According to hybrid DFT (HSE06), Ba4PbC3 (C2/m) has a computed minimum direct band gap of 0.53 eV.